{"compound": "Li2AgSiF8", "space_group": "Cmmm, #65", "method": "DFT-r2SCAN", "occupation n_4d per Ag atom": 9.3, "occupied Ag 4d band centre relative to the VBM [eV]": -2.19, "occupation n_3p per Si atom": 0.6, "occupied Si 3p band centre relative to the VBM [eV]": -5.93, "occupation n_2p per F atom": 5.7, "occupied F 2p band centre relative to the VBM [eV]": -3.44}
{"compound": "Bi2SbAs", "space_group": "R3m, #160", "method": "r2SCAN+rVV10", "occupation n_6s per Bi atom": 1.9, "centre of gravity of the occupied Bi 6s states with respect to the Fermi energy [eV]": -11.10, "occupation n_6p per Bi atom": 2.9, "centre of gravity of the occupied Bi 6p states with respect to the Fermi energy [eV]": -3.31, "occupation n_5s per Sb atom": 1.8, "centre of gravity of the occupied Sb 5s states with respect to the Fermi energy [eV]": -9.02}
{"compound": "tungsten oxytetrafluoride", "space_group": "I4, #79", "method": "r2SCAN+rVV10", "occupation n_5d per W atom": 2.8, "occupied W 5d band centre relative to the VBM [eV]": -3.74, "occupation n_2p per O atom": 4.7, "occupied O 2p band centre relative to the VBM [eV]": -1.52, "occupation n_2p per F atom": 5.4, "occupied F 2p band centre relative to the VBM [eV]": -2.05}
{"compound": "RbLi(BH4)2", "space_group": "Cmc2_1, #36", "method": "DFT-r2SCAN", "occupation n_4p per Rb atom": 6.0, "occupied Rb 4p band centre relative to the VBM [eV]": -8.25, "occupation n_2p per B atom": 2.9, "occupied B 2p band centre relative to the VBM [eV]": -0.78, "occupation n_1s per H atom": 1.0, "occupied H 1s band centre relative to the VBM [eV]": -2.01}
{"compound": "Sr2In7Sn", "space_group": "P-4m2, #115", "method": "DFT-r2SCAN", "occupation n_5p per Sn atom": 2.7, "centre of gravity of the occupied Sn 5p states with respect to the Fermi energy [eV]": -3.23}
{"compound": "Y4NiIn3", "space_group": "P4/mmm, #123", "method": "DFT-r2SCAN", "occupation n_5p per In atom": 2.3, "centre of gravity of the occupied In 5p states with respect to the Fermi energy [eV]": -2.20}
{"compound": "Ba3Th2HfAs6", "space_group": "C2/m, #12", "method": "r2SCAN+rVV10", "occupation n_5p per Ba atom": 6.0, "occupied Ba 5p band centre relative to the VBM [eV]": -13.07, "occupation n_6d per Th atom": 2.5, "occupation n_5f per Th atom": 0.5, "occupied Th 5f band centre relative to the VBM [eV]": -1.07, "occupation n_5d per Hf atom": 2.6}
{"compound": "Y2IrCu", "space_group": "Fm-3m, #225", "method": "DFT-r2SCAN", "occupation n_4d per Y atom": 2.2, "centre of gravity of the occupied Y 4d states with respect to the Fermi energy [eV]": -2.50, "occupation n_5d per Ir atom": 8.1, "centre of gravity of the occupied Ir 5d states with respect to the Fermi energy [eV]": -2.56, "occupation n_3d per Cu atom": 9.7, "centre of gravity of the occupied Cu 3d states with respect to the Fermi energy [eV]": -3.14}